DFT results

Li2O [P42/mnm], (001) facet, 13.8-Å-thick slab by DFT (LDA) → electron affinity 2.05 eV
CaMgP2Se6, neutral vacancy on the Se sublattice (V_{Se}) in a sheet, simulation box of 30 atoms by DFT-HSE06 → computed widest gap near the Fermi level 3.105 eV, computed gap between filled and empty levels 3.105 eV